SrSi (space group P2_1/c) was studied in r2SCAN, where its net magnetization equals 0.00 μB per atom.
Within r2SCAN, CaMnTe2 (space group P3m1) is found to have a maximum on-site magnetic moment of 4.34 μB, a spontaneous magnetization of 0.00 T and a magnetic energy difference ΔE = E_other − E_FM (lowest-energy other order) of -42.7 meV per magnetic atom.
AgBi2CuSe4 (space group Imma) was studied in HSE06, where its calculated min. direct gap equals 1.47 eV.
RbNa(N3)2 (space group C2/m) was studied in r2SCAN, where its density equals 2.21 g cm⁻³, its formation energy ΔE_cp relative to the most competing phases equals 29 meV/atom and its atomisation energy per atom equals 3.95 eV per atom.
Within r²SCAN+D4, PH2Cl (space group Pnma) is found to have a calculated E_g of 3.11 eV.
Sm5ZnBi3 (space group P63/mcm) was studied in r2SCAN (remark: 4f moments left out; the magnetic order is undecided), where its maximum on-site magnetic moment equals 0.12 μB, its spontaneous magnetization equals 0.03 T, its Fermi-level spin polarization magnitude equals 17 % and its magnetic energy difference ΔE = E_other − E_FM (lowest-energy other order) equals 2 meV per magnetic atom.
TeSe2 (space group Pbca) (no spin) was studied in r²SCAN+rVV10, where its calculated E_g equals 0.95 eV.
Within r²SCAN+rVV10, AgScTe2 (space group P3m1) is found to have a net magnetization of 0.00 μB per atom.
Within r²SCAN+rVV10, wurtzite MnTe is found to have a density of 4.90 g cm⁻³ and an atomisation energy per atom of 3.52 eV per atom. In experiments on MnTe (P63/mmc), the cohesive energy is 585 kJ/mol (heats of formation). In experiments on MnTe (hexagonal, P63/mmc), the density is 6.2 g/cm³.
CaAlF5 (space group C2/c) was studied in r2SCAN, where its ΔE_f equals -3.96 eV per atom.
Within r²SCAN+rVV10, DyB3O6 (space group R-3) (remark: 4f moments left out) is found to have a net magnetization of 0.00 μB per atom.
KAuO2 (space group Pmmm) was studied in r2SCAN, where its ΔE_f equals -0.91 eV per atom.